Task: estimate the vdW-DF2 result for CoAsO4 (C2/m).
Answer: volume 11.5 Å^3/atom

Task: estimate the PET-MAD-S 1.6 (machine-learned potential) result for Pd8TeSe (C2).
Answer: volume 16.1 Å^3/atom

Task: estimate the HSE06 hybrid DFT result for monoclinic calcium orthosilicate (Ca2SiO4) (P21/m).
Answer: calculated band gap Eg 6.37 eV

Task: estimate the DFT (PBEsol) result for cubic Ca1 Fe1 Ra1 S6 Sr1 (F-43m) (spins alternating (001) planes).
Answer: calculated band gap Eg 0.00 eV

Task: estimate the DFT-LDA result for monoclinic Cd2 Pb1 S1 Se2 (Cm).
Answer: volume 28.8 Å^3/atom

Task: estimate the HSE06 hybrid DFT result for cubic Ba3 O5 Ti1 (P-43m).
Answer: calculated minimum vertical band gap 3.645 eV, G_Hill 21.34 GPa, VRH Young's modulus 58.41 GPa, single-crystal elastic constant C11 96.31 GPa, single-crystal elastic constant C12 63.19 GPa and single-crystal elastic constant C44 25.28 GPa

Task: estimate the r²SCAN+D3(BJ) result for monoclinic ordered SnSe1.25S0.75 (Pm).
Answer: formation energy from the elements -0.49 eV atom⁻¹

Task: estimate the r2SCAN meta-GGA result for monoclinic ordered W0.75Mo0.25Ge0.5Si1.5 (Pm) (+1% uniaxial strain along [010]).
Answer: volume 13.9 Å^3/atom

Task: estimate the DFT-LDA result for cubic double perovskite strontium aluminum tantalate (+1.5% biaxial strain in the (110) plane).
Answer: hole effective mass mh* harmonically averaged over directions 1.131 m_e, E_strain 5.817 meV per atom and mean in-plane normal stress in the tension-positive convention 5.713 GPa

Task: estimate the r2SCAN meta-GGA result for CaYAu2Sn2 (P-3m1).
Answer: ρ_calc 8.695 g cm⁻³, average nearest-neighbour interatomic distance 2.902 Å, length of lattice vector a 4.701 Å, unit cell dimension c 7.588 Å and average nearest-neighbor distance at the 3-coordinate Au site 2.719 Å

Task: estimate the r2SCAN meta-GGA result for orthorhombic Ca1 Cu1 Lu1 S3 (Cmcm).
Answer: ρ_calc 5.193 g cm⁻³, average nearest-neighbour interatomic distance 2.463 Å, length of lattice vector a 3.806 Å, lattice constant b 12.57 Å, unit cell dimension c 10.02 Å and average nearest-neighbor distance at the 6-coordinate Lu site 2.692 Å

Q: What does BEEF-vdW give for rhombohedral Br6 Cd1 Si1 (R-3)?
A: The calculated band gap Eg is 1.12 eV.

Task: estimate the MACE-MPA-0 (machine-learned potential) result for monoclinic Fe4 Ge4 Sr1 Zr1 (C2/m) (remark: doubtful: it relaxed to a cell whose proportions differ from the given one's by over 8%).
Answer: lowest zone-centre optic mode frequency (negative when imaginary) 60.56 1/cm

Q: What does DFT (PBEsol) give for Ru7Co (Fm-3m)?
A: The compression modulus is 333 GPa.

Q: What does r2SCAN meta-GGA give for tetragonal Be1 Cd4 S5 (I-4) (+2.25% biaxial strain in the (001) plane, other dimensions held)?
A: The conduction-band effective mass is 0.18 m_e.

Task: estimate the r2SCAN meta-GGA result for Au7Ag2In2 (C2/m) (-0.5% uniaxial strain along [001]).
Answer: longest Au–X distance (X = first-shell neighbor) 3.290 Å

Q: What does r2SCAN meta-GGA give for trigonal ordered CsLaTe0.5Se1.5 (P3m1) (+1% biaxial strain in the (11-20) plane) (remark: doubtful)?
A: The conduction-band effective mass is 0.61 m_e.

Task: estimate the r2SCAN meta-GGA result for monoclinic ordered Mg0.25Hg0.25Zn0.5S0.75Se0.25 (Cm).
Answer: volume 22.7 Å^3/atom

Task: estimate the optPBE-vdW result for orthorhombic Al4 As1 B1 Sb4 (Imm2) (remark: doubtful: it includes the strain energy of another functional's geometry).
Answer: formation energy from the elements -0.03 eV atom⁻¹

Task: estimate the WC result for tetragonal Ca2 Mg5 Si3 (P4mm).
Answer: formation energy from the elements -0.27 eV atom⁻¹

Task: estimate the r2SCAN meta-GGA result for Y2AsSb (P-6m2).
Answer: volume 27.7 Å^3/atom

Q: What does PET-MAD-S 1.6+D3(BJ) (machine-learned potential) give for trigonal ordered ZrSnS2.5Se1.5 (P3m1) (at 4 GPa)?
A: The volume is 21.8 Å^3/atom.

Q: What does TASK give for rhombohedral ordered Sc0.25Al0.75N (R3m)?
A: The calculated minimum vertical band gap is 4.282 eV.

Q: What does r²SCAN+rVV10 give for trigonal Se2 Te4 W3 (P3m1) (+1.6% uniaxial strain along [1-100])?
A: The volume is 25.0 Å^3/atom.

Task: estimate the DFT (PBEsol) result for PbVS3 (Cmc21) (spins alternating (001) planes).
Answer: largest local magnetic moment (spin contribution) 0.695 μB and energy relative to the ferromagnetically initialized configuration 15.20 meV per V atom

Q: What does r2SCAN meta-GGA give for Zn3Cd3S5Se (P1)?
A: The conduction-band effective mass is 0.16 m_e.

Task: estimate the HSE06 hybrid DFT result for trigonal Sb2 Sc3 Te1 (P-3m1).
Answer: formation energy from the elements -1.21 eV atom⁻¹

Task: estimate the r2SCAN meta-GGA result for rhombohedral lead metastannate (PbSnO3) (R3c).
Answer: median ħω of optical transitions 6.921 eV

Task: estimate the BLYP result for cubic Al1 Pt1 W6 (Pm-3) (remark: doubtful: it includes the strain energy of another functional's geometry).
Answer: formation energy from the elements 0.00 eV atom⁻¹

Q: What does DFT (PBEsol) give for Ti6MoCo5 (Immm)?
A: The volume is 13.0 Å^3/atom.

Q: What does HSE06+D3 give for rhombohedral B4 C1 Cl6 O1 (R3m) (at 1.5 GPa)?
A: The calculated minimum vertical band gap is 5.372 eV.

Task: estimate the GFN1-xTB (tight binding) result for rhombohedral Al1 B4 N2 P3 (R3m).
Answer: N(E) within ~0.2 eV of EF 0.089 states/eV per atom